Sr6SnSiO2 [P4/mmm], 1 + 1 superlattice | PBEsol0 (remark: doubtful: differences from other cells or methods may come from unequal k-meshes, smearings or other settings) | calculated band gap 0.74 eV
scandium(III) selenide, isolated sheet, parallel-stacked bilayer with Se directly above non-interfacial Se | rev-vdW-DF2 | calculated band gap 1.25 eV
Ga2Al2PAs3 [Pmm2] | PBEsol | calculated band gap 1.10 eV
Fe2CoNi2Ir7 [Cmmm], 1 + 1 superlattice | HSEsol | calculated band gap 0.00 eV